| formula | case | method | remark | formation energy with Fermi level in mid gap [eV] | most stable charge with Fermi level in mid gap [e] |
|---|---|---|---|---|---|
| zircon-type ZrSiO₄ | F_{O}, using elemental reference phases for the atomic chemical potentials | r²SCAN with HSE06 band edges | not checked against measurements | -0.02 | 1 |